Crystal; Symmetry; Method; net magnetic moment μ [μB/atom]
Ag2Ni2O6Sb; C2/m, monoclinic; r2SCAN+U; 0.00
Ce4Cl2OS4; Cmc21, orthorhombic; r2SCAN; 0.36
F8Np2Tl; C2/m, monoclinic; r2SCAN; 0.64
CrLaMoO6; P-31c, trigonal; r2SCAN+U; 0.33
Br4Cs2I2Mn; I4/mmm, tetragonal; r2SCAN+U+rVV10; 0.33
AcZnI; P-3m1; r2SCAN+rVV10; 0.00
Fe2O8PaV; I-4m2, tetragonal; r2SCAN+U; 0.00
Fe2B3; P63/mmc; r2SCAN; 0.00